## BaAuSn [P6$_{3}$/mmc, #194]
PET-OMat-S (machine-learned potential) results
remark: without LO-TO splitting
highest phonon wavenumber at q = 0 (without LO–TO splitting): 146 cm-1

## ScTiTa$_{2}$O$_{8}$ [P2, #3], fixed LuScTa$_{2}$O$_{8}$ cell
DFT (r2SCAN) results
largest single-site spin moment (m$_{max}$): 0.858 μB

## wolframite-type manganese molybdate [P2/c, #13], biaxially strained by -0.75% in the (001) plane
DFT (r2SCAN) results
magnetization M: 0.83 μB per atom

## RhNi7 [Fm-3m]
PET-OMat-S (machine-learned potential) results
atomic volume: 11.3 Å³ per atom

## C$_{10}$H$_{8}$As$_{3}$O$_{6}$Nb [C2, #5]
HSE06+D3 results
calculated band-gap energy: 2.78 eV

## Sr$_{2}$CaIn$_{2}$As$_{4}$ [C2/m, #12]
hybrid DFT (HSE06) results
calculated direct band gap: 0.951 eV

## TaNbPdSe$_{6}$ [Cm, #8], fixed TaNbPdS$_{6}$ cell
hybrid DFT (HSE06) results
average DOS within approximately ±0.2 eV of the Fermi level: 0.121 states/eV per atom

## Ru2PtNiAl4 [P4mm]
DFT-PBEsol results
average DOS within approximately ±0.2 eV of the Fermi level: 0.436 states/eV per atom
VRH shear modulus G: 98.35 GPa
isotropic Young's modulus in the Voigt–Reuss–Hill (VRH) scheme: 253.7 GPa
C11: 291.2 GPa
C12: 165.8 GPa
C13: 136.3 GPa

## Ac4SiGeI4 [P2/m, No. 10], +2.4% biaxial strain in the (001) plane
rev-vdW-DF2 results
a: 8.197 Å
length of lattice vector b: 4.741 Å
cell length c: 11.09 Å
density: 6.028 g/cm³
nearest-neighbor distance averaged over all atoms: 3.298 Å
shortest bond length from Ac to its first coordination sphere: 3.213 Å

## C$_{5}$P$_{4}$ [R3c, #161]
HSE06+D3(BJ) results
enthalpy of formation: 1.28 eV atom⁻¹

## 4H-silicon carbide, sheared by +3.6% between the [1-100] and [0001] axes
GFN1-xTB (tight binding) results
calculated band-gap energy: 2.35 eV
lab value: unstrained SiC (4H, P63mc): band gap = 3.26 eV (below 5 K)

## CaHgGe [P63/mmc]
PET-OMat-S (machine-learned potential) results
VRH shear modulus G: 23.46 GPa
isotropic Young's modulus in the Voigt–Reuss–Hill (VRH) scheme: 59.14 GPa
C11: 90.29 GPa
C12: 42.92 GPa
C13: 24.21 GPa
C33: 42.75 GPa

## Pb$_{2}$BiNbO$_{6}$ [C2/m, #12]
hybrid DFT (HSE06) results
enthalpy of formation: -1.68 eV atom⁻¹

## Cd$_{4}$SSe$_{2}$Te [I-42m, #121]
PBEsol+D3(BJ) results
calculated direct band gap: 0.532 eV

## HfNb$_{3}$C$_{2}$P$_{2}$ [P3m1, #156], fixed TiNb$_{3}$C$_{2}$P$_{2}$ cell
r2SCAN+rVV10+SOC results
average DOS within approximately ±0.2 eV of the Fermi level: 0.232 states/eV per atom

## Rh$_{2}$Ni$_{3}$ [Immm, #71], biaxially strained by +0.75% in the (001) plane
PET-OMat-S (machine-learned potential) results
atomic volume: 12.3 Å³ per atom

## MgCd2Zn3S6 [P3m1], +1% biaxial strain in the (11-20) plane
evGW@r2SCAN results
calculated direct band gap: 2.959 eV

## Hg2Cd2S2TeSe [Cm], R3m order
DFT-PBEsol results
atomic volume: 28.2 Å³ per atom

## Mn$_{5}$Si$_{3}$ [P6$_{3}$/mcm, #193], biaxially strained by -0.5% in the (0001) plane
DFT-PBEsol results
energy relative to the unstrained structure: 1.046 meV/atom
average in-plane stress (tensile positive): -2.626 GPa

## Sr3Lu4O9 [R3]
DFT (r2SCAN) results
atomic volume: 15.5 Å³ per atom

## CdZnSnO$_{4}$ [Pmma, #51], under uniaxial strain of -2% in the [001] direction
MACE-MPA-0 (machine-learned potential) results
atomic volume: 13.3 Å³ per atom

## Nb2GaC [R-3m]
RPA@r2SCAN results
enthalpy of formation: -0.53 eV atom⁻¹

## AgSbSe [Pnma], +1.6% uniaxial strain along [001]
PET-OMat-S (machine-learned potential) results
atomic volume: 30.2 Å³ per atom

## LiLaO$_{2}$ [R-3m, #166]
WC results
electron effective mass: 1.58 m₀

## Ti$_{6}$Y$_{2}$N [P-3m1, #164]
DFT-PBEsol results
atomic volume: 18.2 Å³ per atom

## BiCrBr$_{6}$ [C2, #5]
rVV10 results
atomic volume: 31.5 Å³ per atom

## RuNiAl$_{2}$ [P4/mmm, #123]
DFT (r2SCAN) results
density: 7.049 g/cm³
nearest-neighbor distance averaged over all atoms: 2.539 Å
a: 2.977 Å
cell length c: 5.679 Å
average of the 8 shortest interatomic distances from the Ru site: 2.538 Å

## NiAu3In [I4mm], at 20 GPa
DFT (r2SCAN) results
atomic volume: 15.2 Å³ per atom

## V$_{2}$GaC [R-3m, #166]
DFT (r2SCAN) results
enthalpy of formation: -0.54 eV atom⁻¹

## BeCaO$_{2}$ [I-42d, #122]
DFT-PBEsol results
atomic volume: 10.1 Å³ per atom

## BiSeO [I4/mmm, #139]
MACE-MPA-0 (machine-learned potential) results
remark: without LO-TO splitting
highest phonon wavenumber at q = 0 (without LO–TO splitting): 372 cm-1

## Ga$_{2}$Se$_{2}$Te [I4$_{1}$md, #109], biaxially strained by +1.5% in the (001) plane
r2SCANh results
calculated direct band gap: 2.704 eV